{"formula": "wurtzite aluminum nitride", "case": "substitutional silver impurity at the aluminum site (AgAl), charge -1, spin 1/2, about C3v symmetry, nucleus: N with 4 Al at 1.88 to 1.91 Å, 2.9 Å from the atom with the most spin, mean of 3 alike", "xc": "r2SCAN on HSE06 geometries", "remark": "in a test radical the isotropic part was over 25% off the all-electron value", "isotropic ¹⁴N hfcc [MHz]": 2.97, "dipolar hyperfine coupling T of ¹⁴N (A∥ = A_iso + 2T) [MHz]": 1.16}